First-principles data

When Ca1 S3 Y2 (Immm, No. 71) is calculated with r²SCAN, the Y 4d orbital occupancy per atom is 2.2, the S 3p orbital occupancy per atom is 4.9 and the mean energy of the filled sulfur 3p states measured from the Fermi level is -5.29 eV.
We ran r²SCAN on Ba5Ca3 (P4/mmm) and found that its mean atomic volume is 58 A^3/atom.
When B6 Ca1 Ni12 (R-3m, No. 166) is calculated with r²SCAN, the partial DOS of Ca 3d states at E_F per eV and Ca atom is 0.13, the partial DOS of Ni 3d states at E_F per eV and Ni atom is 0.51 and the partial DOS of B 2p states at E_F per eV and B atom is 0.25.
When C5 Hf1 Ta5 (C2/m, No. 12) is calculated with r²SCAN, the imaginary part of the interband dielectric function at 0.5 eV is 55, the imaginary part of the interband dielectric function at 0.75 eV is 38, the imaginary part of the interband dielectric function at 1 eV is 30, the imaginary part of the interband dielectric function at 1.25 eV is 24, the imaginary part of the interband dielectric function at 1.5 eV is 22 and the imaginary part of the interband dielectric function at 2 eV is 18.